{"compound": "Hf3S4Te2", "space_group": "C2/m", "system": "Nb substituting for Hf (5-fold site), 1 in 9", "method": "r²SCAN-L", "DOS within ~0.4 eV of EF [states/eV per atom]": 0.274}
{"compound": "Ti10Ga6C", "space_group": "P-31m", "method": "hybrid DFT (HSE06)", "DOS within ~0.4 eV of EF [states/eV per atom]": 0.595}
{"compound": "Hf6Ga2N", "space_group": "P-3m1", "method": "rev-vdW-DF2", "DOS within ~0.4 eV of EF [states/eV per atom]": 0.810}
{"compound": "Y5Si3", "space_group": "P6_3/mcm", "system": "K(Y) (15-fold site), 1 out of 20", "method": "DFT (PBEsol)", "DOS within ~0.4 eV of EF [states/eV per atom]": 0.681}
{"compound": "SnSi5C3Ge3", "space_group": "Pmm2", "method": "MS-PBEl", "DOS within ~0.4 eV of EF [states/eV per atom]": 0.079}
{"compound": "Ta2Pd", "space_group": "P4/nmm", "system": "neutral B(i), calculated in a cell of 24 atoms", "method": "mBEEF", "DOS within ~0.4 eV of EF [states/eV per atom]": 0.723}
{"compound": "Nb3B2", "space_group": "P4/mbm", "method": "SCAN+rVV10", "DOS within ~0.4 eV of EF [states/eV per atom]": 0.295}
{"compound": "Ti5Nb3C4", "space_group": "Cm", "system": "neutral V(Ti) (site 3 of 4), calculated in a cell of 24 atoms", "method": "DFT (r2SCAN)", "DOS within ~0.4 eV of EF [states/eV per atom]": 0.521}
{"compound": "SrPd4Si", "space_group": "Pmma", "method": "hybrid DFT (HSE06)", "DOS within ~0.4 eV of EF [states/eV per atom]": 0.252}
{"compound": "LuCu2O4", "space_group": "I4_1/a", "method": "DFT (PBEsol)", "DOS within ~0.4 eV of EF [states/eV per atom]": 0.396, "electron spin polarization in an energy window around EF [%]": 28.77, "largest atomic spin magnetic moment [μ_B]": 0.245}
{"compound": "Pt5Cu3", "space_group": "R-3m", "method": "optB88-vdW", "DOS within ~0.4 eV of EF [states/eV per atom]": 0.780}
{"compound": "Y4SiPTe2", "space_group": "P2/m", "system": "neutral Te-on-Si antisite, 32-atom cell", "method": "HISS", "DOS within ~0.4 eV of EF [states/eV per atom]": 0.277}
{"compound": "ytterbium oxysulfide", "space_group": "P-3m1", "system": "neutral V(Yb), calculated in a cell of 30 atoms", "method": "DFT (PBEsol)", "DOS within ~0.4 eV of EF [states/eV per atom]": 3.658}
{"compound": "Zr2Pd9Cu", "space_group": "P4/mmm", "system": "Hf substituting for Zr, 1 in 4", "method": "DFT (PBEsol)", "DOS within ~0.4 eV of EF [states/eV per atom]": 0.641}
{"compound": "Ca2Ni3AlSi4", "space_group": "P-4m2", "method": "hybrid DFT (HSE06)", "DOS within ~0.4 eV of EF [states/eV per atom]": 0.303}
{"compound": "Sc2BiTe", "space_group": "R3m", "method": "r²SCAN+SOC", "DOS within ~0.4 eV of EF [states/eV per atom]": 0.597}
{"compound": "FeSi2", "space_group": "P4/mmm", "system": "Cr substituting for Fe, 1 in 8", "method": "OFR2", "DOS within ~0.4 eV of EF [states/eV per atom]": 0.303}
{"compound": "V2MoCo", "space_group": "Fm-3m", "system": "neutral v(Co), calculated in a cell of 32 atoms", "method": "DFT (PBEsol)", "DOS within ~0.4 eV of EF [states/eV per atom]": 1.139, "electron spin polarization in an energy window around EF [%]": 14.65, "total spin magnetic moment of the cell [μ_B]": 4.188, "largest atomic spin magnetic moment [μ_B]": 0.548}
{"compound": "Fe2Al3Si", "space_group": "Fd-3m", "system": "Ni substituting for Si, 1 in 4", "method": "DFT (r2SCAN)", "DOS within ~0.4 eV of EF [states/eV per atom]": 0.615}
{"compound": "Hf3ZrC4", "space_group": "Pm-3m", "system": "neutral Zr-on-Hf antisite, 64-atom cell", "method": "DFT (PBEsol)", "remark": "doubtful: the k-mesh, or the interpolation on it, may be too coarse", "DOS within ~0.4 eV of EF [states/eV per atom]": 0.098}
{"compound": "SnAsTe3", "system": "P substituting for As in a sheet, 1 in 7", "method": "r²SCAN+SOC", "remark": "doubtful: the cells may differ in a second way, such as a distortion that only some of them made, so their differences needn't come from the stated change", "DOS within ~0.4 eV of EF [states/eV per atom]": 0.388}
{"compound": "Nb2TaMo5W", "space_group": "Cm", "method": "HISS", "DOS within ~0.4 eV of EF [states/eV per atom]": 0.402}
{"compound": "HfRhPtZn", "space_group": "I-4m2", "system": "neutral V(Zn), calculated in a cell of 32 atoms", "method": "MS-B86bl", "DOS within ~0.4 eV of EF [states/eV per atom]": 0.321}
{"compound": "Mo3Pd2N", "space_group": "P4132", "method": "hybrid DFT (HSE06)", "DOS within ~0.4 eV of EF [states/eV per atom]": 0.384}
{"compound": "CrIr3", "space_group": "Pm-3m", "system": "Si(Cr), 1 out of 8", "method": "DFT (r2SCAN)", "DOS within ~0.4 eV of EF [states/eV per atom]": 0.682, "electron spin polarization in an energy window around EF [%]": 31.62, "largest atomic spin magnetic moment [μ_B]": 2.474}
{"compound": "TaFeB", "space_group": "P31m", "system": "C(B) (6-fold site), 1 out of 9", "method": "DFT (PBEsol)", "DOS within ~0.4 eV of EF [states/eV per atom]": 0.607, "largest atomic spin magnetic moment [μ_B]": 0.002}
{"compound": "Mg4IrPtAl2", "space_group": "P-6m2", "system": "Zn substituting for Pt, 1 in 4", "method": "hybrid DFT (HSE06)", "remark": "doubtful", "DOS within ~0.4 eV of EF [states/eV per atom]": 0.277}
{"compound": "Ti7Co6", "space_group": "R-3m", "method": "PBEsol+SOC", "DOS within ~0.4 eV of EF [states/eV per atom]": 1.132}
{"compound": "Ca2Pd3Ga", "space_group": "R-3m", "system": "Ta(Ca), dopant: Ta, 12.5%", "method": "DFT (r2SCAN)", "DOS within ~0.4 eV of EF [states/eV per atom]": 0.476}
{"compound": "Ca2MgCu4Si3", "space_group": "C222", "method": "DFT (r2SCAN)", "DOS within ~0.4 eV of EF [states/eV per atom]": 0.384}
{"compound": "IrPb4", "space_group": "P4/nbm", "method": "LAK", "DOS within ~0.4 eV of EF [states/eV per atom]": 0.536}
{"compound": "Ir5In2Sn5", "space_group": "I4mm", "system": "neutral In(Ir) (9-fold site), calculated in a cell of 36 atoms", "method": "DFT (r2SCAN)", "DOS within ~0.4 eV of EF [states/eV per atom]": 0.352}